Calculated properties

[DFT (PBEsol)] cubic potassium hexafluoromanganate(IV) in Fm-3m, lattice fixed to that of Rb2MnF6 (remark: doubtful): orientationally averaged effective hole mass (harmonic average) = 8.424 m₀
[DFT-LDA] rhombohedral HgZnSSe in R3m: wavenumber of the lowest-lying optical phonon at the Brillouin zone centre (negative if imaginary) = 31.10 1/cm
[DFT (PBE)] orthorhombic ScPb2TaO6 in Amm2, (100)-plane biaxial strain: +4.5%: lattice constant a = 7.943 angstrom, b = 6.113 angstrom, unit-cell edge length c = 6.218 angstrom, calculated density = 8.100 g/cm3, average nearest-neighbor distance = 2.048 angstrom, d_min(Sc–first shell) = 2.059 angstrom
[DFT (PBE)] monoclinic HfPt2S6 in C2/m (remark: doubtful: it includes the strain energy of another functional's geometry): ΔEf = -0.84 eV/atom
[DFT (PBE)] tetragonal Pt2CuAl6 in I4/mmm, (001)-plane biaxial strain: +0.75%: electronic DOS in a window of about ±0.2 eV centered on the Fermi energy = 0.370 states/eV per atom, strain energy = 0.896 meV atom⁻¹, mean in-plane normal stress in the tension-positive convention = 1.096 GPa
[PBEsol0] triclinic In2Ga4ScAlSe12 in P1, (010)-plane biaxial strain: +1.5%: theoretical band gap = 1.87 eV
[SevenNet-0 (machine-learned potential)] tetragonal Na6O2ClBr in P4/mmm: V/N = 19.1 Å³/atom
[DFT (PBEsol)] MoSeTe, sheet (remark: doubtful): ionization potential (IP) = 4.87 eV
[r2SCAN meta-GGA] hexagonal SnSi2 in P6/mmm: calculated density = 4.778 g/cm3, average nearest-neighbor distance = 2.634 angstrom, lattice constant a = 4.112 angstrom, shortest interatomic distance involving Sn = 3.153 angstrom
[r2SCAN meta-GGA] cubic molybdenum ditelluride in Pa-3: electronic DOS in a window of about ±0.4 eV centered on the Fermi energy = 0.308 states/eV per atom, spin polarisation in the vicinity of the Fermi level = -86.92 %, maximum local spin moment = 2.095 μ_B
[DFT (PBE)] trigonal K2PtC2 in P-3m1, +3% axial strain in the [11-20] direction: strain energy = 1.806 meV atom⁻¹, uniaxial stress (tension positive) = 0.784 GPa
[DFT (PBE)] tetragonal CaSrSn2O6 in P4/mmm (remark: doubtful): orientationally averaged effective hole mass (harmonic average) = 1.038 m₀
[DFT (PBE)] rhombohedral iron platinum in R-3m, AFM, alternating (11-20) planes: theoretical band gap = 0.00 eV [experiment: FePt (P4/mmm): band gap = 0 eV (metallic, no gap)]
[DFT (PBEsol)] monoclinic ZnN2H4S in P2_1: V/N = 10.0 Å³/atom
[HSE03] CuAlI4, ultrathin sheet, biaxial in-plane strain ε = +1%: ionization potential (IP) = 5.65 eV
[PET-OMat-S (machine-learned potential)] PtPdGeSi in P21/m, -0.5% biaxial strain in the (001) plane: strain energy = 0.496 meV atom⁻¹, mean in-plane normal stress in the tension-positive convention = -0.948 GPa
[DFT (PBE)] rhombohedral GaYO3 in R-3c, lattice fixed to that of GaInO3: electron effective mass m* = 0.50 m₀
[DFT (PBE)] trigonal InGaAlN3 in P3m1: elastic modulus C33 = 339.9 GPa, elastic modulus C44 = 66.37 GPa, Voigt-Reuss-Hill Poisson ratio ν_VRH = 0.278, hardness (Vickers, empirical estimate) = 12.23 GPa, polycrystalline P-wave velocity = 6.916 km/s, S-wave velocity of the polycrystalline material = 3.836 km/s
[SevenNet-0 (machine-learned potential)] hexagonal Zr2CTe in P6_3/mmc (remark: without LO-TO splitting): top zone-centre optical mode = 371 1/cm
[DFT-LDA] Pt2Se3Te in P3m1: theoretical band gap = 0.00 eV
[HSE06@PBE] orthorhombic SiAsCl in Ima2, under an applied pressure of 0.5 GPa: theoretical band gap = 1.61 eV
[MACE-MPA-0 (machine-learned potential)] paraelectric lithium niobate: energy relative to the C2/m phase = -12.46 meV atom⁻¹
[DFT (PBEsol)] HfTiO4 in P4/mmm (remark: doubtful): orientationally averaged effective hole mass (harmonic average) = 0.628 m₀
[optB86b-vdW] SiGe in C2/c: electronic DOS in a window of about ±0.2 eV centered on the Fermi energy = 0.136 states/eV per atom